Calculated properties

amorphous InGaZnO4 (cooled at 270 K/ps), In atom (with a share of the trapped electrons; neighbours O at 2.22, 2.32 and 2.34 Å; nearest metal Zn at 2.77 Å; 4.44 Å from the defect) at interstitial H (charge -1; as a hydroxyl; nearest metals Ga at 2.4 Å, In at 2.5 Å, Zn at 2.5 Å, In at 2.8 Å and In at 2.8 Å) by r²SCAN (remark: a learned potential made the glass; metals trap two of the electrons, and in HSE06 such forms are almost never as stable as charge +1; includes a lasting rearrangement of the glass) => gain of s electrons in the atom's sphere (relative to the same atom without the defect) 0.21
bond-breaking step SiCl$_{2}$* → SiCl* + Cl* on silicon-precovered ruthenium (0001), 15.7 Si nm⁻², 1.02 nm² of surface per periodic cell by rev-vdW-DF2 (remark: the layer is metastable) => Cl-Si distance in the transition state (breaking bond) 2.34 Å, magnitude of the transition state's imaginary frequency (rigid slab) 99 cm-1, net Bader charge on the adsorbate in the transition state -0.22 e, zero-point correction to the forward barrier -0.01 eV
Si(100)-(2×1), with one F on each dimer atom, etch step (*Si)2(*SiF)Si• + Cl2(g) → (*Si)2(*SiF)SiCl + Cl(g) (the dangling bond taking Cl from Cl2), 1.18 nm² cell by RPBE//r2SCAN+rVV10 (remark: not checked against measurements; other bonds change too; the path was followed in a higher electronic state; without the halogen atom's spin-orbit coupling) => reaction energy (from the separated reactants to the adsorbed products, before desorption) -2.58 eV
electron-induced heterolytic cleavage CH$_{2}$FCH$_{2}$ → CH$_{2}$FCH⁺ + H⁻ with isomerization of the cation in the gas phase, parent molecule: 2-fluoroethyl radical by CCSD(T)//ωB97X-D3(BJ) (remark: not checked against measurements) => thermochemical threshold energy at 0 K 10.93 eV
PtSi (platinum silicide) [Pnma], freestanding nanowire (growth direction [001], diameter 0.44 nm), 6-atom Pt$_{3}$Si$_{3}$ repeat unit, axial transport at 300 K by PBEsol on rescaled r2SCAN geometries (remark: not checked against measurements; partly reconstructed from the ideal cut) => ballistic conductance (Fermi level shifted by -0.2 eV) 0.427 G₀, ballistic conductance (Fermi level shifted by -0.1 eV) 0.0115 G₀, ballistic conductance (Fermi level shifted by +0.1 eV) 0.0066 G₀, ballistic conductance (Fermi level shifted by +0.2 eV) 0.260 G₀
NH$_{2}$⁻ + SnF$_{2}$(NH$_{2}$) fragmentation channel of gas-phase SnF$_{2}$(NH$_{2}$)$_{2}$⁻ by ωB97M-V//ωB97X-D3(BJ) (remark: not checked against measurements) => dissociation energy at 0 K 3.58 eV
Mg in the fcc-Cu Σ9(111)/($\bar{1}$$\bar{1}$5)[1$\bar{1}$0] asymmetric tilt GB, area per solute atom of 1.00 nm² by PBEsol (remark: only its sign in r2SCAN was checked against measurements) => Rice-Wang change in the work of separation per solute atom (negative if embrittling) (solute left where the cleavage finds it) -0.15 eV
In$_{2}$O$_{3}$ (amorphous), mean spectrum of 8 random O atoms, defect-free quenched configuration #2, spectral broadening 1 eV, measured ZnO peak used as the energy calibration standard by r2SCAN with half a core hole (remark: not checked against measurements; a learned potential made the glass) => peak cross-section of the O K-edge absorption (1st of 2 peaks) 0.99 Mb, peak cross-section of the O K-edge absorption (2nd of 2 peaks) 0.91 Mb
unsupported 4-cation-layer ZrO$_{2}$ (110) slab cleaved from the centrosymmetric orthorhombic Pbcn phase, indexed with a = 5.0 Å, b = 5.6 Å, c = 5.2 Å, no adsorbates by LDA on r2SCAN+rVV10 geometries (remark: not checked against measurements) => energy of the crystal that it was cut from relative to the bulk monoclinic (P21/c) phase 198.1 meV per cation
HiPr-amd adsorbed on Ni/Si-terminated NiSi(111), HiPr-amd: N,N'-diisopropylacetamidine by detailed balance with unit sticking on r2SCAN+rVV10//rev-vdW-DF2 (remark: the same calculation in rev-vdW-DF2 missed its lab check on binding energies) => log10 of the desorption rate constant in s⁻¹ (200 °C) -7.1, log10 of the desorption rate constant in s⁻¹ (300 °C) -2.2, log10 of the desorption rate constant in s⁻¹ (400 °C) 1.2
an N vacancy near the interface of SiO2 on Si3N4, 1.8 Å into the amorphous Si3N4 from interface 1, at a site bonded to 3 Si by HSE06 (remark: one site in one model; the defect moves or rebonds away from this site; this method missed its lab check; includes rebonding) => mass-weighted displacement ΔQ between the charge states (+1/-1) 16.7 amu^½ Å
second transition state in the aqueous cleavage of the Si-H bond of Si-H on the dimer of a nine-atom cage cut from Si(100) and capped with H (a cluster model of silicon) by F⁻, 3 further explicit waters, etchant at 1 mol/L, associative path; at this point: Si-F forms, Si-O breaks and 3 H transfers by B3LYP-D4/C-PCM => Si-H distance (bond to the leaving group) 1.532 Å, magnitude of the imaginary frequency 409 cm-1, Si-F distance (forming bond) 1.998 Å, angle between the forming bond and the bond to the leaving group 85 degrees
elementary step CH$_{3}$N(CH)CH$_{3}$* → N(CH$_{3}$)$_{2}$* + CH* on NiAl(110) with mixed Al/Ni termination by RPBE//rev-vdW-DF2 => activation barrier from the adsorbed reactant 0.74 eV
(101)-oriented α-cristobalite SiO$_{2}$ with a single-silanol surface concentration of 4.9 × 10¹⁴ cm⁻², N atom (in C8H21HfN2O; bonded to 2 C and Hf; one of 2 alike) of the adsorbed product of the step O-Hf(NEt2)3* + H2O → O-Hf(NEt2)2(OH)* + HNEt2 (earlier: Hf(NEt2)4 binds at O-H and loses NEt2 as HNEt2), at a coverage of 0.61/nm² by HSE06 ΔSCF on r2SCAN+rVV10 geometries (remark: its lab check passed, but had no case like this; the product may have lower forms) => core-level N 1s binding energy (from the vacuum level of the adsorbate-free surface, calibrated to one measured line) 402.62 eV
F dopant at the O site of amorphous In-Ga-O with cation ratio In:Ga = 1:2, charge +1, as a fluoride ion, with F bonded to Ga at 1.92 Å, Ga at 2.01 Å, In at 2.48 Å by r²SCAN (remark: a learned potential made the glass) => highest harmonic wavenumber of the defect's atoms, with the host held 493 cm-1, Bader charge of that F -0.80 e
CH$_{2}$NH(ads) → CH$_{2}$N(ads) + H(ads) on the Mo(110) surface by rev-vdW-DF2 => N-H distance in the transition state (breaking bond) 1.41 Å, magnitude of the transition state's imaginary frequency (rigid slab) 1211 cm-1, net Bader charge on the adsorbate in the transition state -0.93 e, zero-point correction to the forward barrier -0.14 eV
a-HfO$_{2}$ with a surface OH coverage of 6.7 per nm², reaction [C4H9S]* + Hf(MeCp)2Me(OMe) → Me* + [C4H9S]Hf(MeCp)2(OMe) (Hf(MeCp)2Me(OMe) = methoxo(methyl)bis(methylcyclopentadienyl)hafnium) at a full inhibitor layer of butanethiol (bound by BuSH + OH* → C4H9S* + H2O; 3.3 per nm²), less one molecule per cell,, supercell area 1.19 nm², p$_{gas}$ = 10 Pa by transition-state theory on ωB97M-V//r2SCAN+rVV10 (remark: not checked against measurements; one patch of a glass that a learned potential made; with estimated vibrations) => log10 of the rate constant of the reaction from the adsorbed state in s⁻¹ (250 °C) -2.3
Si-O bond-breaking step in the hydrolysis of Ga silicate by liquid water (cluster model Si(OH)$_{3}$-OGa(OH)$_{2}$(H$_{2}$O)), neat H₂O, associative path, 3 added explicit H₂O by ωB97M-V/SMD//B3LYP-D4 (remark: this method missed its lab check; the metal has fewer neighbors than in many solids, so may react far more easily than its film; the metal may hold too few waters; forms with a further bridge, which can be much lower, were left out) => gas-phase electronic part of the Gibbs energy barrier at 25 °C 64.5 kJ/mol, continuum solvation part of the Gibbs energy barrier at 25 °C 20.0 kJ/mol, zero-point part of the Gibbs energy barrier at 25 °C -8.0 kJ/mol, thermal enthalpy part of the Gibbs energy barrier at 25 °C -1.5 kJ/mol, entropic (-TΔS) part of the Gibbs energy barrier at 25 °C 2.6 kJ/mol
Ag (silver) [Fm$\bar{3}$m], freestanding 1.85 nm (100) film, 9 monolayers by r²SCAN (remark: not checked against measurements) => excess energy over the bulk crystal (0 K) 0.117 eV/atom, excess energy per nominal surface area (0 K) 1.00 J/m²
Er-doped monoclinic HfO$_{2}$ (P21/c) with Er on 18.8% of cation sites and charge-compensating vacancies on 4.69% of O sites, stress-free, Hf$_{26}$Er$_{6}$O$_{61}$ SQS supercell, one configuration by HSE06 on r2SCAN+rVV10 geometries (remark: not checked against measurements; the polar phase is strongly distorted) => energy relative to the polar Pca21 phase -28.5 meV per formula unit
the aqueous cleavage of the Ge-Si bond of GeH(SiH3)2-SiH3 (a cluster model of SiGe) by OH⁻, 3 further explicit waters, etchant at 1 mol/L, direct path with no adduct by LC-ωPBE-D3(BJ)/SMD//B3LYP-D4 (remark: this method missed its lab check) => Gibbs energy of the reactant complex relative to the separated reactants (25 °C) 30.9 kJ/mol, Gibbs energy of the intermediate relative to the separated reactants (with the bond broken and a new group on the center, 25 °C) 130.9 kJ/mol, Gibbs energy of the second transition state relative to the separated reactants (H transfer, 25 °C) 138.7 kJ/mol, Gibbs energy of the product complex relative to the separated reactants (25 °C) 43.8 kJ/mol
clean TiN(100), (2,4-dimethylpentadienyl)(ethylcyclopentadienyl)ruthenium adsorbed on a full inhibitor layer of 3-hexyne (bound by hexyne → C6H9* + ½ H2; 2.8 per nm²), less one molecule per cell,, supercell area 1.78 nm², p$_{gas}$ = 10 Pa by transition-state theory on rev-vdW-DF2//r2SCAN+rVV10 (remark: not checked against measurements; its electronic state is in doubt; with estimated vibrations) => log10 of the equilibrium fractional coverage by the intact molecule, ignoring reactions (250 °C) -8.0
the gas-phase dissociative ionization e⁻ + P(O)H2 → PH2⁺ + O + 2 e⁻ by ωB97M-V//ωB97X-D3(BJ) (remark: not checked against measurements) => thermochemical threshold energy at 0 K 14.30 eV
amorphous In-Ga-Zn-O (In:Ga:Zn = 2:1:2), O atom (bonded to 1 In and 2 Ga at 1.83 to 2.14 Å), defect-free, melt-quenched sample 3 by r²SCAN (remark: such values missed their lab check; a learned potential made the glass; the sign means little, as η is near 1) => quadrupole coupling C_Q of ¹⁷O 4.81 MHz, field-gradient asymmetry η 0.91